{"formula": "Hg2SiTe4", "sg": "I-4", "xc": "r²SCAN+rVV10", "remark": "without LO-TO splitting", "highest zone-center phonon frequency [cm-1]": 366}